formula  space group  case  method  remark  ΔE<sub>f</sub> [eV per atom]  experiment
InGa2N3  P3m1  -  PET-MAD-S 1.6+D3(BJ) (machine-learned potential)  -  -0.47  -
boron nitride  P6<sub>3</sub>/mmc  started as NiAs type  rev-vdW-DF2  -  0.40  BN (hexagonal, P63/mmc): formation enthalpy = -254.4 kJ/mol (298 K)
Ca2PH  P3m1  -  PBEsol  -  -0.82  -
L12 AlCu<sub>3</sub>  Pm-3m  -  LDA  doubtful: it includes the strain energy of another functional's geometry  -0.20  AlCu3 (phase not stated): formation enthalpy = -16.8 kcal/mol, or -0.182 eV/atom (298 K)
Pb<sub>3</sub>Pt<sub>2</sub>S<sub>4</sub>Se  Cm  -  PBE  -  -0.27  -
InAsNi2O6  R3  -  PBEsol  -  -1.13  -
Sr3P4  Fdd2  -  PBEsol  -  -1.00  -
Sr<sub>2</sub>VMoO<sub>6</sub> (strontium vanadium molybdenum oxide)  Fm-3m  -  PBEsol  not the ground state; doubtful  -2.70  -
SrCd2As2  P-3m1  -  PBEsol  -  -0.62  -
SbSe<sub>5</sub>Ta  I4mm  -  PBEsol  -  0.09  -
Mg<sub>2</sub>CdWTe<sub>6</sub> (magnesium cadmium tungsten telluride)  Fm-3m  -  PET-OMAD-S (machine-learned potential)  -  0.41  -
3C-SiC  F-43m  -  PBEsol  doubtful: it includes the strain energy of another functional's geometry  -0.26  formation enthalpy = -65 kJ/mol (β, cubic, 298 K)
Ga<sub>3</sub>GeS<sub>7</sub>Sb  P3m1  -  PET-OMat-S (machine-learned potential)  doubtful: it includes the strain energy of another functional's geometry  -0.38  -
GaGe<sub>2</sub>SbTe<sub>5</sub>  P3m1  -  LDA  -  -0.12  -
SSeSn  P6<sub>3</sub>mc  -  PBE+D3(BJ)  -  -0.19  -
Au-Ag compound AuAg<sub>3</sub>  R-3m  -  PBEsol  -  -0.02  -
Mo-Co compound Mo<sub>2</sub>Co  Fm-3m  -  MACE-MPA-0 (machine-learned potential)  not the ground state  0.64  -
ordered In<sub>0.75</sub>Ga<sub>0.25</sub>P  R3m  -  PET-OMAD-S (machine-learned potential)  -  -0.23  -
GeKNiO<sub>4</sub>  Cc  -  PBE+U  -  -1.66  -
Co<sub>2</sub>IP  R-3m  -  MACE-MPA-0 (machine-learned potential)  -  -0.12  -
Pb<sub>2</sub>TiZrO<sub>6</sub> (lead titanium zirconium oxide)  P4/mmm  -  PBE  -  -2.37  -
Nb2O5  I4/mmm  -  r2SCAN  -  -2.79  Nb2O5 (phase not stated): formation enthalpy = -462.96 kcal/mol (298 K)
Ca<sub>2</sub>Zn<sub>3</sub>Si (calcium zinc silicide)  R-3m  -  PET-OMAD-S (machine-learned potential)  -  -0.31  -
CdSiSbCl  P3m1  -  LDA  -  0.00  -